* amorphous HfO2 with 6.7 OH per nm², reaction [C6H6N]* + GaCl3 → Cl* + [C6H6N]GaCl2 at a full inhibitor layer of aniline (bound by aniline + OH* → C6H6N* + H2O; 4.2 per nm²), 1.19 nm² cell, gas at 10 Pa: transition-state theory on HSE06-D3(BJ)//r2SCAN+rVV10 (remark: not checked against measurements; in the adsorbed product the ligand only bridges to the surface; one patch of a glass that a learned potential made; with estimated vibrations) Ea,des of the gaseous product at 250 °C (Arrhenius) 1.16 eV, lg(k_des/s⁻¹) for gaseous product desorption, T = 250 °C 8.4
* bare W(110), WF6 adsorbed on a full inhibitor layer of acetylacetone (enol) (bound by Hacac → C5H7O2* + ½ H2; 2.7 per nm²), less one molecule per cell,, 1.48 nm² cell: transition-state theory on r2SCAN+rVV10 (remark: not checked against measurements; with estimated vibrations) activation energy of non-dissociative desorption at 400 °C (Arrhenius) 2.52 eV, lg(A/s⁻¹) for desorption of the undissociated molecule, T = 400 °C 17.7, log10 k_des (k_des in s⁻¹) for desorption of the intact molecule at 250 °C -6.6, log10 k_des (k_des in s⁻¹) for desorption of the intact molecule at 400 °C -1.1, log10 k_des (k_des in s⁻¹) for desorption of the intact molecule at 550 °C 2.3
* clean TiN (100) facet, dicarbonyl(methylcyclopentadienyl)(nitrosyl)molybdenum adsorbed on a full inhibitor layer of bis(dimethylamino)dimethylsilane (bound by SiMe2(NMe2)2 → SiC4H12N* + C2H6N*; 1.1 per nm²), 1.78 nm² cell: transition-state theory on optB88-vdW//r2SCAN+rVV10 (remark: not checked against measurements; it binds more strongly between the inhibitors; with estimated vibrations) log10 k_des (k_des in s⁻¹) for desorption of the intact molecule at 150 °C 3.8
* dehydrated surface of amorphous SiO2 bearing strained, exposed Si centers and 1.4 free OH groups per square nanometer, reaction Ru(EtCp)2 → RuC14H17* + H* (Ru(EtCp)2 = bis(ethylcyclopentadienyl)ruthenium) at a full inhibitor layer of butanethiol (bound by BuSH → C4H9S* + H*; 0.7 per nm²), 1.45 nm² cell: optB88-vdW//r2SCAN+rVV10 (remark: not checked against measurements; one patch of a glass that a learned potential made; the slab has a lower form) energy change of reaction from isolated reactants to adsorbed products -0.08 eV
* clean (100) facet of Cu, reaction Ru(tmm)(CO)3 → Ru(tmm)(CO)2* + CO* (Ru(tmm)(CO)3 = tricarbonyl(trimethylenemethane)ruthenium), 1.01 nm² cell, gas at 10 Pa: transition-state theory on optB88-vdW//r2SCAN+rVV10 (remark: r2SCAN+rVV10 missed its lab check on sticking probabilities; a higher saddle may lie on the way) log10(k_−1/s⁻¹) for the reverse step at 250 °C 2.5